Computed values

amorphous In-Ga oxide (In:Ga = 3:1), O atom (bonded to 1 In and 2 Ga; to 2 In and 2 Ga without the defect; 3.70 Å from the defect) at interstitial H (charge +1; as a hydroxyl; nearest metals Ga at 2.4 Å, In at 2.6 Å, In at 2.7 Å, In at 2.9 Å and In at 3.1 Å)
functional: LAK on r2SCAN geometries
remark: such values missed their lab check; a learned potential made the glass
oxygen-17 quadrupolar coupling C_Q: 4.44 MHz

a-InGaZnO (In:Ga:Zn = 1:2:1), O atom (bonded to 2 In and 1 Ga; 2.58 Å from the defect) at interstitial H (charge -1; as H on metal; nearest metals Ga at 1.6 Å, Ga at 1.8 Å, Ga at 2.8 Å, In at 3.0 Å and Ga at 3.2 Å)
functional: HSE06 on r2SCAN geometries
remark: such values missed their lab check; a learned potential made the glass; usually not the lowest form at this charge
oxygen-17 quadrupolar coupling C_Q: 5.05 MHz

amorphous Ga-Zn oxide (Ga:Zn = 5:1), O atom (bonded to 3 Ga; 2.26 Å from the defect) at an O vacancy (charge +2; the missing O was bonded to 3 Ga; nearest metals Ga at 1.8 Å, Ga at 2.0 Å, Ga at 2.4 Å, Ga at 3.2 Å and Ga at 3.2 Å)
functional: LAK on r2SCAN geometries
remark: such values missed their lab check; a learned potential made the glass
oxygen-17 quadrupolar coupling C_Q: 4.87 MHz

amorphous In-Ga oxide (In:Ga = 1:5), O atom (bonded to 3 Ga at 1.82 to 1.97 Å) (the higher in coupling of 2 such), defect-free, quenched sample 7
functional: r2SCAN with semicore states
remark: such values missed their lab check; a learned potential made the glass
oxygen-17 quadrupolar coupling C_Q: 4.11 MHz